When the gas-phase reaction AlH2(iPr-amd) → AlH2(CH3) + CH3CH(CH3)NCNCH(CH3)CH3 (iPr-amd: N,N'-diisopropylacetamidinate) is calculated with transition-state theory on ωB97M(2)//PBE0-D3(BJ) with Lindemann falloff (remark: the same calculation in ωB97M-V missed its lab check on main-group rates; the saddle lies below the separated products; a bond opens before this saddle, over an unknown barrier), the log10 of the upper limit to the rate constant in s⁻¹ at 300 °C in 100 Pa of N2 is -9.7.
When an O vacancy near the amorphous Al2O3/β-Ga2O3(-201) interface (1.1 Å into the β-Ga2O3 from interface 1) is calculated with TASK (remark: one site in one model; a metastable level in HSE06; the same calculation in HSE06 missed its lab check), the defect transition energy (+2/+1) measured upward from the top of the β-Ga2O3 valence band is 1.89 eV and the defect transition energy (+1/0) measured upward from the top of the β-Ga2O3 valence band is 1.25 eV.
When L10 AuCu (space group P4/mmm) ((110) single crystal, transport along [001], fully diffuse surface scattering (p = 0)) is calculated with RPBE + a Boltzmann size-effect model (remark: not checked against measurements; its bulk resistivity comes from a calculation that missed its lab check; the lattice has imaginary phonons at 295 K in one or more functionals), the ρ(295 K) of a square wire, w = h = 5 nm is 24.1 μΩ·cm, the ρ(295 K) of a square wire, w = h = 10 nm is 13.8 μΩ·cm and the ρ(295 K) of a square wire, w = h = 20 nm is 8.49 μΩ·cm.
We ran HSE06 on interstitial O next to interstitial O in β-Ga2O3 (space group C2/m) (in its lowest form at each charge) (remark: not checked against measurements) and found that its trap level Et − Ev (0/-2) is 2.89 eV, its d(ET − EV)/dp, 0/-2 level is -10 meV/GPa and its d(EC − ET)/dp, 0/-2 level is 57 meV/GPa.
We ran PBE0-D3(BJ) on r2SCAN+rVV10 geometries on the reaction Si-O + H2 → Si-H + H-O of one molecule with one Si-O bond in P-doped silica glass (PSG, atomic P/Si = 1/8, Si32P4O74 supercell) (one bond chosen as representative, 1.62 Å long, coordination 4 O at the attacked Si and 2 Si at the leaving O, angle at that O 137°) (remark: the glass is a bond-switching model) and found that its calculated Eg(Γ) before the molecule arrives is 7.85 eV, its calculated reactant-state energy gap of the cell at the Gamma point (molecule alongside) is 7.88 eV, its calculated supercell bandgap at the Γ point in the transition state is 7.77 eV and its calculated Γ-point band gap of the product supercell is 7.79 eV.
When an In atom (neighbours O at 2.05, 2.30, 2.33 and 2.35 Å; nearest metal In at 3.22 Å; 2.09 Å from the defect) with the most spin in its sphere at an O vacancy (charge +1; the missing O was bonded to 3 In; nearest metals In at 2.1 Å, In at 2.3 Å, In at 2.4 Å, Ga at 3.6 Å and Zn at 3.7 Å) in low-density non-crystalline InGaZnO4 (mass density 5.53 g/cm³) is calculated with HSE06 on r2SCAN geometries (remark: not checked against measurements; a learned potential made the glass; this method's Ga and In couplings were 30 to 70% too small in two measured radicals; the isotropic part lacks core polarization; this form is never the stable one in HSE06), the isotropic hyperfine constant A_iso of ¹¹⁵In is 5470 MHz, the A_min(¹¹⁵In) (hyperfine principal value of smallest magnitude) is 5405 MHz, the ¹¹⁵In hyperfine coupling tensor principal component (intermediate in magnitude) is 5410 MHz and the ¹¹⁵In A-tensor principal value (largest by absolute value) is 5595 MHz.
We ran r2SCAN on r2SCAN+rVV10 geometries on the reaction Si-H + HF → Si-F + H2 of one molecule with one Si-H bond in hydrogenated a-Si containing 10 atomic percent hydrogen (represented by H12Si108) (at one representative 1.5 Å bond, attacked Si with bond lengths Si–H 1.50 Å and Si–Si 2.30, 2.30 and 2.36 Å, leaving H bonded to 1 Si) (remark: barely checked against measurements; a learned potential made the glass; probably about 0.2 eV too low, to judge by coupled cluster on molecules) and found that its activation barrier ΔE‡ referenced to the molecule's most stable precursor state at the bond is 1.61 eV.
When gaseous ZnMe(NSi2H6) (name: (disilylamido)(methyl)zinc) is calculated with ωB97M-V//ωB97X-D3(BJ), the N 2p character of the orbital vacated on vertical ionization is 70 %, the H 1s character of the orbital vacated on vertical ionization is 26 % and the root-mean-square radius of the orbital emptied on vertical ionisation is 1.7 angstrom.